First-principles data

Ta2Ba3O7 [I4/mmm], yttrium substituting for tantalum (YTa), 1 of 4 replaced; SOGGA (remark: doubtful: it includes the strain energy of another functional's geometry); substitutional energy -2.23 eV
Rh2CaB2 [Fddd], neutral boron vacancy (VB), supercell of 30 atoms; DFT-r2SCAN; average nearest-neighbor outward relaxation at the defect site -0.021 Å; maximum host-atom displacement Δr_max 0.091 Å
Al8RhRu3 [C2/m]; DFT-r2SCAN; electronic DOS in a window of about ±0.4 eV centered on the Fermi energy 0.311 states/eV per atom
scheelite-type MoSrO4 [I41/a], gallium substituting for molybdenum (GaMo), 1 of 4 replaced; DFT-PBEsol; substitutional energy 8.50 eV
Sn3TiS8 [P3m1], chlorine substituting for sulfur (ClS) (site 7 of 8), 1 of 24 replaced; DFT (LDA) (remark: doubtful); M_tot per cell 0.000 μ_B; maximum local spin moment 0.000 μ_B
MnCaGe2O7 [C2], neutral oxygen vacancy (VO) (site 2 of 4), supercell of 33 atoms; DFT-PBEsol; M_tot per cell 9 μ_B; maximum local spin moment 2.750 μ_B
Sn5Nb [Pmma]; DFT-PBEsol; electronic DOS in a window of about ±0.4 eV centered on the Fermi energy 0.479 states/eV per atom
Fe4MoTa [P-3m1]; DFT-PBEsol (remark: doubtful); polycrystalline transverse sound velocity 3.334 km s⁻¹; θD^el 482.6 K
Cd6S5Se [Pmmm], arsenic substituting for sulfur (AsS) (site 3 of 3), 1 of 20 replaced; MACE-MPA-0 (machine-learned potential); substitutional energy 1.38 eV
Cu2AgPt [I4/mmm]; MACE-MPA-0 (machine-learned potential); formation energy from the elements -0.04 eV/atom
(11-20)-oriented Ru3Mo2W surface [P-6m2], 4.1 Å thick; DFT-HSE06; WF 3.91 eV
(11-20)-oriented NiAs-type NbS surface, 9.8 Å thick; SG4 (remark: doubtful: it includes the strain energy of another functional's geometry); surface energy per unit area 1.39 J/m2